Relaxed structures from a DFT study of N on O's site near the interface of SiO2 on Si3N4

They can include metastable forms and reference structures, such as a clean host or a free molecule. Learned potentials proposed many of the starting structures, and made any amorphous part.

A periodic cell (H22N163O149Si194, net moment 1 μB), relaxed in HSE06:
528
Lattice="11.3 11.3 0 -11.3 11.3 0 0.0291 0.0511 25.4063" pbc="T T T"
O -4.998 10.146 0.144
O 6.259 10.132 0.128
Si -4.433 8.626 0.246
Si 6.887 8.632 0.241
Si -8.087 9.724 0.314
Si 3.219 9.723 0.31
O -0.802 10.587 0.324
O 10.549 10.602 0.318
N -2.419 17.372 0.344
O -2.289 5.898 0.363
N 1.794 6.474 0.355
N -0.582 7.869 0.437
N 1.78 17.766 0.354
N -0.601 19.167 0.426
Si -1.66 2.255 0.694
Si -1.658 13.56 0.693
O 5.03 5.925 0.791
N -7.107 8.367 0.82
N 4.195 8.361 0.818
O 4.999 17.22 0.795
N 1.678 9.265 0.88
N 1.675 20.554 0.884
O -0.212 2.954 0.952
O -0.212 14.259 0.953
Si 1.163 2.037 1.067
N -7.525 11.142 1.093
N 3.77 11.144 1.091
Si 1.156 13.331 1.062
Si -5.148 16.091 1.063
Si 6.132 16.097 1.085
N -2.994 3.095 1.295
Si 3.493 3.845 1.336
Si -5.791 10.913 1.287
Si 5.502 10.911 1.282
N -2.992 14.401 1.291
Si 3.484 15.136 1.331
Si -1.289 6.616 1.412
Si -1.304 17.948 1.47
N -5.03 12.342 1.624
N 6.272 12.334 1.618
O 2.559 13.847 1.68
O -8.732 13.855 1.683
N -6.196 14.828 1.737
N 5.094 14.813 1.726
N -4.672 7.964 1.831
N 6.64 7.985 1.835
N -2.031 12.179 1.824
N 9.271 12.168 1.818
Si -0.676 11.132 1.881
Si 10.637 11.137 1.88
N -0.093 5.513 2.01
Si 1.527 6.139 1.976
N -0.101 16.825 2.034
Si 1.522 17.435 1.979
Si -3.52 12.903 2.073
Si 7.781 12.894 2.073
N 0.689 0.892 2.219
N 0.68 12.188 2.214
N 2.722 4.973 2.345
N 2.717 16.267 2.34
N -4.184 5.281 2.431
Si -6.264 8.42 2.379
Si 5.04 8.423 2.375
N -4.129 16.601 2.387
Si 1.304 9.196 2.576
Si 1.307 20.493 2.582
Si -5.774 13.463 2.728
Si 5.524 13.454 2.722
Si -3.261 3.891 2.804
N -6.092 10.06 2.804
N 5.201 10.062 2.803
Si -3.243 15.196 2.802
N -2.149 7.109 2.898
H -1.028 9.06 2.939
N -0.317 9.776 2.852
Si -7.542 11.023 2.888
Si 3.752 11.023 2.885
N -0.311 21.08 2.851
Si -3.904 6.922 2.954
Si -3.888 18.246 2.955
N -2.136 18.447 2.956
H -1.03 20.376 2.975
N 1.474 7.548 3.084
N 1.474 18.846 3.088
N 7.082 13.842 3.41
N -4.215 13.857 3.41
Si -0.319 4.62 3.461
H 3.62 6.902 3.465
N -8.913 10.185 3.515
N 2.381 10.185 3.514
Si -0.314 15.923 3.478
H 3.62 18.196 3.472
N -6.988 12.571 3.635
N 4.308 12.569 3.631
N 0.878 3.425 3.743
N -1.807 3.848 3.742
N -6.896 7.49 3.691
N 4.41 7.487 3.685
N 0.88 14.725 3.746
Si 0.711 1.694 3.832
Si 0.71 12.993 3.828
N -1.802 15.148 3.751
Si 2.381 4.24 3.851
Si 2.384 15.539 3.85
H -1.567 1.878 4.104
H -1.568 13.176 4.101
N -0.834 1.277 4.446
N -0.834 12.578 4.445
Si -1.646 6.717 4.533
N -0.141 5.997 4.647
N -4.478 7.378 4.578
N 6.822 7.37 4.583
Si -1.64 18.015 4.574
N 2.412 5.665 4.735
Si 1.342 6.918 4.727
N 2.419 16.966 4.732
N -0.134 17.295 4.672
Si 1.347 18.217 4.733
N -9.338 12.439 4.904
N 1.961 12.439 4.901
N 3.429 3.523 4.996
N 3.433 14.823 4.995
N -2.865 5.555 5.11
Si -9.407 10.715 5.101
Si 1.891 10.715 5.099
Si -7.775 13.16 5.106
Si 3.525 13.159 5.104
N -2.865 16.848 5.128
Si -6.059 7.203 5.159
Si 5.239 7.202 5.158
H -3.885 13.755 5.206
H 7.418 13.758 5.201
Si -2.272 4.022 5.458
Si -2.273 15.313 5.466
N 0.323 10.41 5.673
N 0.325 21.707 5.673
N -2.039 7.778 5.844
Si -1.019 11.607 5.778
Si 10.281 11.602 5.778
Si -3.517 6.848 5.919
Si -3.525 18.141 5.931
N -2.043 19.067 5.88
Si 3.305 4.986 5.962
N 4.865 5.661 6.021
N -3.24 14.002 5.964
N 8.062 14.01 5.96
Si 3.31 16.285 5.961
N 4.869 16.962 6.019
N 1.855 7.694 6.214
N -8.23 10.138 6.242
N 3.067 10.138 6.24
N 1.861 18.994 6.217
N -2.382 10.68 6.273
N 8.918 10.675 6.275
H -0.46 5.007 6.371
H -5.749 10.664 6.426
H 5.549 10.663 6.425
H -0.446 16.284 6.369
N -6.237 8.271 6.553
N 5.059 8.271 6.552
N -1.132 4.305 6.657
N -7.123 12.829 6.683
N 4.176 12.829 6.682
N -1.124 15.588 6.657
Si -7.944 8.52 6.8
Si 3.351 8.519 6.797
Si -2.009 9.082 6.891
Si -2.014 20.382 6.909
Si -7.022 11.127 6.971
Si 4.276 11.127 6.97
N -0.571 0.847 7.315
N -0.571 12.148 7.316
N 2.28 5.165 7.373
N -4.298 6.552 7.394
Si 0.351 10.635 7.378
N 2.283 16.465 7.372
Si -5.514 16.568 7.435
Si 5.793 16.569 7.43
N -4.309 17.852 7.403
Si 0.352 21.935 7.379
Si 7.467 13.787 7.549
Si -3.834 13.785 7.554
N 6.063 14.841 7.648
Si 1.83 6.788 7.742
N -3.609 9.159 7.734
N 7.683 9.163 7.742
Si -3.323 10.892 7.745
Si 7.972 10.896 7.745
N -5.239 14.84 7.652
Si 1.835 18.088 7.744
Si -4.974 8.132 7.848
Si 6.318 8.134 7.85
N -0.545 9.28 7.948
N -4.508 12.166 7.917
N 6.791 12.169 7.913
N -0.544 20.583 7.955
N -9.671 11.505 8.14
N 1.628 11.504 8.139
Si -6.624 13.842 8.086
Si 4.677 13.843 8.084
Si -1.048 3.792 8.246
Si -1.046 15.088 8.249
N 0.585 3.154 8.271
N 3.165 7.687 8.325
N 0.588 14.453 8.277
N 3.17 18.987 8.328
Si 0.53 1.49 8.409
Si 0.531 12.79 8.411
N -2.373 2.712 8.504
N -2.375 14.011 8.509
Si 1.956 4.06 8.63
Si 1.959 15.36 8.63
N -7.088 10.841 8.698
N 4.21 10.842 8.697
N 4.908 16.839 8.849
N 4.898 5.537 8.852
N 0.584 6.948 8.94
N -8.036 14.383 8.878
N 3.268 14.384 8.877
N 0.588 18.248 8.94
N -2.426 11.158 9.184
N 8.872 11.161 9.182
Si -5.64 11.667 9.234
Si 5.659 11.668 9.232
Si 0.239 8.601 9.297
Si 0.243 19.901 9.299
Si 4.296 7.013 9.44
Si -8.709 10.968 9.43
Si 2.59 10.967 9.43
Si 4.303 18.312 9.439
N -5.678 8.143 9.46
N 5.613 8.144 9.461
N -1.078 4.856 9.589
Si -1.893 12.753 9.579
Si 9.407 12.755 9.578
N -1.076 16.157 9.589
H -6.031 16.279 9.61
H 5.278 16.279 9.606
N -6.209 13.155 9.706
N 5.093 13.156 9.705
N 1.689 9.546 9.861
N 1.692 20.846 9.861
N -0.214 1.26 9.966
N -0.214 12.559 9.967
H -1.926 4.831 10.135
H -1.926 16.137 10.133
N 1.709 4.829 10.162
Si 0.247 5.739 10.201
N 1.712 16.13 10.161
Si 0.25 17.039 10.201
N -4.834 10.646 10.293
N 6.464 10.647 10.292
Si -7.739 13.594 10.412
Si 3.563 13.594 10.411
Si -3.249 11.176 10.674
Si 8.049 11.178 10.671
N -8.895 12.292 10.664
N 2.406 12.293 10.662
Si -5.428 9.136 10.838
Si 5.868 9.137 10.838
N -0.395 8.679 10.888
N -0.391 19.978 10.889
N 3.863 6.49 11.031
H -2.499 7.037 11.037
N -2.86 12.872 10.975
N 8.441 12.874 10.974
N 3.868 17.79 11.03
H -2.497 18.338 11.035
Si 2.927 5.02 11.347
Si 2.93 16.321 11.346
Si 0.65 0.854 11.366
Si 0.65 12.155 11.367
Si 1.174 9.209 11.459
Si 1.177 20.508 11.46
N -7.632 14.774 11.707
N 3.67 14.774 11.705
N -0.13 6.251 11.837
Si -1.326 7.536 11.765
N -0.127 17.551 11.837
Si -1.323 18.836 11.765
O -4.246 8.742 11.916
O 7.052 8.743 11.914
N -6.823 9.167 11.907
N 4.474 9.169 11.908
N -2.591 10.755 12.227
N 8.707 10.756 12.224
Si -7.531 7.634 12.312
Si 3.766 7.635 12.313
N -10.348 10.672 12.269
N 0.951 10.674 12.268
N 2.04 8.014 12.394
N 2.043 19.313 12.394
Si -2.216 12.467 12.485
Si 9.085 12.467 12.483
N -0.511 1.588 12.588
N -0.512 12.889 12.589
O 2.234 5.417 12.775
O 2.238 16.718 12.774
Si 1.155 6.616 12.929
O -5.698 16.038 12.931
O 5.606 16.037 12.931
Si 1.158 17.916 12.929
Si -3.857 9.935 12.995
Si 7.442 9.936 12.992
N -5.206 11.059 13.024
N 6.093 11.059 13.024
Si -6.773 14.832 13.249
Si 4.529 14.833 13.247
N -1.688 8.164 13.316
Si -6.68 10.238 13.306
Si 4.618 10.239 13.307
N -1.688 19.464 13.315
H -1.121 8.98 13.515
O -8.028 11.118 13.506
O 3.271 11.12 13.509
H -1.119 20.279 13.516
O -5.888 13.54 13.584
O 5.412 13.539 13.582
N -6.639 7.052 13.746
N 4.658 7.053 13.748
O -3.257 12.937 13.663
O 8.043 12.938 13.661
Si -9.588 10.744 13.787
Si 1.71 10.746 13.788
Si -5.287 5.961 13.909
O -3.841 6.751 13.887
Si -4.788 12.443 13.946
Si 6.513 12.444 13.944
Si -5.29 17.263 13.908
O -3.844 18.053 13.885
Si 0.118 1.878 14.127
Si 0.118 13.181 14.127
O 1.177 3.087 14.198
O 1.182 14.386 14.192
O 0.842 6.887 14.508
Si -2.887 7.941 14.515
O 0.844 18.187 14.508
Si -2.888 19.242 14.513
O 3.596 3.729 14.607
N -3.727 9.441 14.643
N 7.573 9.442 14.64
O -10.359 11.87 14.611
O 0.936 11.87 14.613
O 3.598 15.03 14.605
O 1.522 9.428 14.67
O 1.525 20.728 14.672
N -6.445 9.545 14.888
N 4.854 9.546 14.889
O -1.049 2.14 15.189
Si -6.774 7.918 15.236
Si 4.523 7.919 15.238
O -1.046 13.453 15.19
O -5.099 5.162 15.317
O -5.098 16.463 15.315
Si 2.242 3.292 15.416
Si 2.243 14.594 15.412
Si 1.536 8.026 15.45
O -4.903 11.83 15.459
O 6.398 11.831 15.457
Si 1.541 19.324 15.452
Si -5.011 10.192 15.622
Si 6.29 10.194 15.619
O 3.054 7.633 15.824
O 3.058 18.929 15.822
O -2.187 7.762 15.957
O -2.187 19.065 15.954
O -8.878 13.18 16.246
O 2.418 13.184 16.245
O -5.659 7.4 16.32
O 5.638 7.399 16.322
O 1.535 15.676 16.442
O 1.534 4.37 16.451
Si -4.963 5.971 16.706
Si -4.962 17.27 16.704
Si -1.056 1.983 16.789
O -0.792 5.8 16.826
Si -1.058 13.296 16.79
O -0.789 17.107 16.827
O 0.823 8.249 16.872
O 0.835 19.544 16.878
Si -1.998 6.791 17.231
O -5.145 9.968 17.233
O 6.162 9.97 17.23
O 8.757 12.845 17.163
O -2.549 12.865 17.16
Si -1.997 18.096 17.23
O 0.092 0.966 17.269
O -3.472 6.099 17.327
O 0.086 12.274 17.27
O -3.471 17.401 17.325
Si 0.212 4.666 17.389
Si -9.603 12.2 17.373
Si 1.691 12.205 17.372
Si 0.218 15.974 17.385
O -0.72 3.368 17.506
O -9.326 10.579 17.487
O 1.961 10.583 17.483
O -0.715 14.678 17.51
O -5.816 16.425 17.74
O 5.477 16.431 17.742
Si 1.209 9.261 18.091
Si 1.226 20.555 18.098
O -6.606 14.1 18.389
O 4.69 14.1 18.383
Si -3.32 13.089 18.549
Si 7.98 13.091 18.546
Si -5.459 10.773 18.611
Si 5.842 10.776 18.605
O -4.015 14.551 18.613
O 7.283 14.553 18.586
O -1.638 7.509 18.652
O -0.219 9.701 18.723
O 4.388 11.469 18.747
O -4.455 11.999 18.699
O 6.845 12.004 18.704
O -9.027 12.876 18.73
O 2.271 12.875 18.73
Si -5.488 15.218 18.744
Si 5.811 15.215 18.735
O -1.641 18.816 18.65
O -0.201 20.996 18.73
O -6.911 11.47 18.759
O 0.587 5.08 18.889
O 0.607 16.389 18.882
Si -7.464 12.947 19.135
Si 3.835 12.945 19.13
O 2.078 8.412 19.19
O 2.102 19.705 19.193
Si -1.324 8.842 19.541
Si -1.32 20.147 19.539
O -2.241 12.781 19.701
O 9.055 12.805 19.708
O -2.743 9.565 19.776
O 8.564 9.58 19.77
O -5.264 9.839 19.926
O 6.039 9.844 19.92
O 3.801 6.556 20.175
O -5.559 15.949 20.176
O 5.751 15.931 20.174
O 3.842 17.866 20.212
Si 0.729 4.966 20.49
Si 2.482 7.471 20.465
Si 0.747 16.265 20.482
Si 2.508 18.77 20.474
O 1.832 3.809 20.725
O -7.38 13.412 20.678
O 3.927 13.402 20.675
O 1.851 15.109 20.715
Si 7.371 9.85 20.846
O 1.291 6.441 20.909
Si -3.933 9.838 20.855
O 1.317 17.736 20.909
O -0.693 8.743 21.045
O -0.695 20.047 21.045
Si 4.812 5.63 21.06
Si 4.843 16.913 21.08
Si -2.326 12.279 21.236
Si 8.974 12.29 21.238
O -0.654 4.541 21.279
O -0.639 15.835 21.261
Si 3.129 3.247 21.507
O -3.631 11.319 21.49
O 7.67 11.33 21.486
Si 3.139 14.538 21.507
O -1.06 11.351 21.609
O 10.243 11.36 21.602
O 2.864 8.441 21.717
O 2.873 19.746 21.725
O 3.983 4.552 21.948
O -2.331 2.401 22.036
O -5.509 6.531 21.985
O 5.718 6.598 21.954
O -4.042 8.709 22.011
O 7.259 8.724 22.003
O -2.331 13.698 22.017
O 4 15.836 21.956
Si -0.462 9.947 22.136
Si -0.458 21.257 22.129
O -10.18 10.256 22.363
O 1.115 10.251 22.37
Si -1.257 14.849 22.434
Si -1.258 3.552 22.456
Si 6.78 7.412 22.845
O -8.637 13.769 22.818
O 2.659 13.762 22.814
Si -4.494 7.402 22.879
O -0.011 2.696 23.001
Si -9.117 9.199 22.967
Si 2.183 9.193 22.965
O -0.015 13.989 22.987
O -3.271 17.729 23.164
O -3.214 6.488 23.284
O -1.171 9.453 23.497
O -1.159 20.763 23.493
Si 1.41 2.951 23.685
O -1.977 4.331 23.683
Si 1.403 14.244 23.676
O -1.981 15.634 23.652
O 1.453 15.921 23.748
O 1.462 4.627 23.758
O 1.271 8.138 23.798
O 1.268 19.442 23.797
O 3.684 6.551 24.023
O 3.669 17.848 24.021
O -8.09 9.82 24.069
O 3.216 9.814 24.064
Si -2.969 5.363 24.437
N -5.192 7.786 24.397
N 6.136 7.778 24.393
Si -3.015 16.658 24.367
Si 2.548 5.511 24.593
Si 2.534 16.803 24.589
H -1.748 1.831 24.725
H -1.746 13.134 24.725
O 1.507 1.901 24.914
O 1.494 13.195 24.908
O -4.376 4.764 25.023
O -4.391 16.005 24.987
Si -6.596 7.164 25.143
Si 4.724 7.169 25.14
Si -1.343 9.267 25.088
Si -1.333 20.598 25.085
O 3.365 4.247 25.195
O 3.35 15.538 25.19
Si 1.073 7.99 25.389
O -2.861 8.885 25.356
O 8.438 9.012 25.36
Si 1.066 19.283 25.386
